Within B2GP-PLYP-D3(BJ)//ωB97X-D3(BJ), gaseous IrCp(NCMe) (name: (acetonitrile)(cyclopentadienyl)iridium) (remark: not checked against measurements) is found to have a vertical ionization potential of 5.72 eV and an adiabatic IP of 5.59 eV.

gaseous Ru(EtCp)(CO) (name: carbonyl(ethylcyclopentadienyl)ruthenium) was studied in ωB97M-V//ωB97X-D3(BJ) (remark: not checked against measurements), where its vertical ionization potential equals 6.43 eV, its adiabatic IP equals 6.21 eV, its EA_vert equals 0.82 eV, its adiabatic electron affinity equals 1.06 eV and its E(neutral) − E(anion) at the anion's equilibrium geometry equals 1.26 eV.